DFT results

Formula; Symmetry; Method; Result
TlCaMnCl5; #15; r2SCAN+U+rVV10; magnitude of the Mn spin magnetic moment with spin-orbit coupling 4.35 μ_B
YCu3S3; P-31m; DFT (r2SCAN); "electron eff. mass (ab plane) 0.87 m_e; electron effective mass along [001] 1.4 m_e"
LiB; #194; DFT (r2SCAN); ρλ product along the least favorable axis 61.1 ×10⁻¹⁶ Ω m²
TaFeCo; #74; DFT (r2SCAN); "interband part of Im ε(ω) at a photon energy of 0.5 eV 86; interband part of Im ε(ω) at a photon energy of 0.75 eV 64; interband part of Im ε(ω) at a photon energy of 1 eV 46; interband part of Im ε(ω) at a photon energy of 1.25 eV 43; interband part of Im ε(ω) at a photon energy of 1.5 eV 37; interband part of Im ε(ω) at a photon energy of 2 eV 26"
NaMnPuCl6; #163; r2SCAN+U; "mean Na Bader volume 9.9 Å3; mean Mn Bader volume 11.4 Å3; mean Pu Bader volume 20.5 Å3; mean Cl Bader volume 33.1 Å3"
Ba2Ag12Sb7; #147; DFT (r2SCAN); ρλ product along the least favorable axis 37.0 ×10⁻¹⁶ Ω m²
Co3OF5; #2; r2SCAN+U; "TCW -261 K; magnon band width 65 meV; spin wave stiffness parameter Dsw 421 meV Å²; exchange stiffness parameter 1.7 pJ/m"
La2Rh5Si2; #123; DFT (r2SCAN); "elastic shear modulus 63.6 GPa; modulus of elasticity 164 GPa; Poisson's ratio (μ) 0.29; density ρ 8.88 g/cm³; bulk modulus under hydrostatic loading 130 GPa; universal anisotropy index (5G_V/GR + KV/KR − 6) 0.16"